compound	system	theory	remark	result
HBr* → Br* + H* on N-precovered Mo(110) (8.0 N/nm²)	slab cell with a surface area of 1.12 nm²	harmonic transition-state theory on RPBE//rev-vdW-DF2	the layer rearranges into a higher form than its reference, and a lower one may exist; the barrier may be far too high, as the top wasn't joined to the reactant; no saddle, as the path falls straight to the products	log10 of the backward rate constant in s⁻¹ (300 °C, per site at unit coverages) 2.1
H2* → 2 H* on Cp-precovered Ru(0001) (2.5 Cp/nm²)	slab cell with a surface area of 1.59 nm²	harmonic transition-state theory on r2SCAN+rVV10//rev-vdW-DF2	the same calculation in rev-vdW-DF2 missed its lab check on clean surfaces' barriers	log10 of the backward rate constant in s⁻¹ (300 °C, per site at unit coverages) 3.4; log10 of the reaction probability per collision from the gas (300 °C, if the layer doesn't block it) 0.0
reaction of adsorbed NH3 with adsorbed I to give adsorbed NH2 and HI on the Si-terminated hexagonal MoSi2(10-11) surface	-	harmonic transition-state theory on r2SCAN+rVV10//rev-vdW-DF2	the same calculation in rev-vdW-DF2 missed its lab check on barriers	log10 of the backward rate constant in s⁻¹ (300 °C, per site at unit coverages) 7.4
the reaction CH3N(CH3)CHCH2* → CH3N(CH3)CCH2* + H* on Al/Ni-terminated NiAl(110)	-	harmonic transition-state theory on RPBE//rev-vdW-DF2	-	log10 of the backward rate constant in s⁻¹ (300 °C, per site at unit coverages) 6.2; log10 of the reaction probability per collision from the gas (300 °C) -16.8
ligand loss from W((CH3)3CN)2* to give W((CH3)3CN)* and (CH3)3CN* on W(110)	-	harmonic transition-state theory on optB88-vdW//rev-vdW-DF2	the same calculation in rev-vdW-DF2 missed its lab check on barriers; a bond is so stretched that an adsorbate may be little more than its pieces; a ligand is bound by another atom than usual; no saddle, and the path may rise further	log10 of the backward rate constant in s⁻¹ (300 °C, per site at unit coverages) 1.4
c-C5(ads) → CCCCC(ads) on Rh(211)	ring-C5: a ring of bare carbon atoms	harmonic transition-state theory on optB88-vdW//rev-vdW-DF2	the same calculation in rev-vdW-DF2 missed its lab check on barriers	log10 of the backward rate constant in s⁻¹ (300 °C) -3.3
the reaction MoO(NH3)Cl* → MoOCl* + NH3* on Mo/N-terminated β-Mo2N(001)	-	harmonic transition-state theory on RPBE//rev-vdW-DF2	the program warned about an electronic state	log10 of the backward rate constant in s⁻¹ (300 °C, per site at unit coverages) 7.0
the reaction Al(N(CH3)2)2* + TiCl4* → Al(N(CH3)2)2Cl* + TiCl3* on Al-terminated γ-TiAl(110)	-	harmonic transition-state theory on r2SCAN+rVV10//rev-vdW-DF2	the same calculation in rev-vdW-DF2 missed its lab check on barriers; the energy of spin polarization is rev-vdW-DF2's; the program warned about an electronic state; close to its periodic image, so may depend on the cell's size; the slab's lower magnetic state isn't used	log10 of the backward rate constant in s⁻¹ (300 °C, per site at unit coverages) 9.8